Simulation summary

Crystal	Symmetry	System	Theory	Remark	Result	lab value
In2Sc3N5 (100)	C2/m	9.2 Å film	DFT-PBE	doubtful: it includes the strain energy of another functional's geometry	specific surface energy 2.20 J/m^2	-
WSSe	R3m	2D sheet, 3 layers	DFT-PBE	doubtful	ionization energy 5.63 eV	-
Al3Lu	P63/mmc	cadmium on the aluminum site, 1 in 18	DFT (r2SCAN)	-	a-axis lattice constant 6.107 Å; cell length c 4.619 Å; average distance from the dopant site to its 12 nearest neighbors 2.986 Å; relative change in volume per atom 1.195 %	-
Al2PAs (11-20)	R3m	17.9 Å film	DFT-PBE	-	calculated energy band gap 1.02 eV	-
rhombohedral Al4C3	R-3m	N substituting for C (5-fold site), 1 in 12	DFT-PBEsol	doubtful: it includes the strain energy of another functional's geometry	substitutional energy -1.68 eV	-
GaAl2In9Se12	P31m	-	PBE+D3(BJ)	-	electron band mass 0.10 m_0	-
LuAuGe	P63mc	-	PET-OMat-S (machine-learned potential)	-	ΔHf -0.78 eV/atom	-
NiPdPtFe	Pmmm	-	DFT (r2SCAN)	-	DOS near EF (about ±0.4 eV) 0.645 states/eV per atom; spin polarisation of the electronic states near the Fermi level -55.07 %; largest single-site spin moment (m_max) 3.408 μ_B	-
TiGeO4 (010)	Cmmm	12.9 Å film	DFT (r2SCAN)	-	ionization energy 8.17 eV	-
CuSnO2	P4mm	sheet, 1 layer	vdW-DF2	doubtful: it includes the strain energy of another functional's geometry	ΔHf -0.89 eV/atom	-
beta-PtI2	P21/c	-	DFT-PBEsol	-	shortest interatomic distance 2.589 Å	-
AlGa2BN2As2	Pm	-	PET-OMat-S (machine-learned potential)	-	cell volume per atom 15.1 Å³/atom	-
C15 Al2Ca	-	-	LDA (VWN)	-	DOS near EF (about ±0.4 eV) 0.526 states/eV per atom	-
Ge3SiO8	P2/m	indium on the silicon site, 1 in 4	DFT-PBE	-	a-axis lattice constant 4.477 Å; unit-cell parameter b 2.893 Å; cell length c 8.937 Å; average distance from the dopant site to its 6 nearest neighbors 2.104 Å; relative change in volume per atom 3.656 %	-
Sc4CN3	Pm-3m	-	DFT-PBEsol	-	speed of sound (longitudinal, polycrystalline) 9.556 km/s; isotropic aggregate VS 5.755 km/s; Debye temperature from elastic wave velocities 839.7 K	-
Li4NH (110)	I41/a	6.8 Å film	HSE06@PBE	-	electron affinity (EA) 1.39 eV	-
Mo2W (001)	Fmmm	20.2 Å film	WC	-	DOS near EF (about ±0.2 eV) 0.732 states/eV per atom	-
MoWS2Se2	P-6m2	antimony on the selenium site, 1 in 8	r2SCAN+D3(BJ)	-	a-axis lattice constant 3.232 Å; cell length c 12.89 Å; average distance from the dopant site to its 3 nearest neighbors 2.766 Å; relative change in volume per atom 1.559 %	-
ilmenite-type ZnGeO3	R-3	gallium on the germanium site, 1 in 8	DFT-PBE	-	largest single-site spin moment (m_max) 0.073 μ_B	-
Mg2CaSb2 (10-11)	P-3m1	17.7 Å film	rSCAN	-	electron affinity (EA) 4.06 eV	-
HfTi2V2N5	Immm	(001) surface, 15.0 Å film	DFT-PBEsol	-	DOS near EF (about ±0.2 eV) 0.616 states/eV per atom	-
Mo3W2S3Se7	Cm	-	r2SCAN+D3(BJ)	-	a-axis lattice constant 12.99 Å; unit-cell parameter b 3.263 Å; cell length c 14.71 Å	-
zinc-blende InAs	F-43m	-	DFT-PBE	-	a-axis lattice constant 6.173 Å	a = 6.058 Å (cubic)
Co4Fe3	I4mm	-	DFT (r2SCAN)	-	DOS near EF (about ±0.4 eV) 0.605 states/eV per atom; spin polarisation of the electronic states near the Fermi level -58.25 %; largest single-site spin moment (m_max) 2.887 μ_B	-
spinel Cr2ZnSe4	-	neutral chromium vacancy, 28-atom cell	DFT (r2SCAN)	-	mean outward NN displacement Δr around the defect 0.040 Å; largest host-atom relaxation distance 0.102 Å	-
ScGa2AlO6	R3	-	SevenNet-l3i5 (machine-learned potential)	-	ΔHf -2.52 eV/atom	-
Al4Sr (100)	I4/mmm	8.8 Å film	DFT-PBEsol	-	DOS near EF (about ±0.2 eV) 0.411 states/eV per atom	-
Rh (111)	Fm-3m	8.7 Å film	PBE+SOC	-	DOS near EF (about ±0.2 eV) 1.584 states/eV per atom	-
AlGa2P2Sb	P3m1	-	DFT-PBE	-	a-axis lattice constant 4.068 Å; cell length c 10.00 Å	-
WSiO4 (110)	I41md	8.7 Å film	DFT-PBEsol	-	calculated energy band gap 0.34 eV	-
Sn5Ge7	C2	neutral germanium vacancy (site 1 of 4), 24-atom cell, Sn-rich	PET-MAD-S 1.6 (machine-learned potential)	-	formation energy E_f 1.38 eV	-
InGaO3	R3c	neutral Ga vacancy, 40-atom cell, from the pure elements	DFT (r2SCAN)	-	formation energy E_f 9.63 eV	-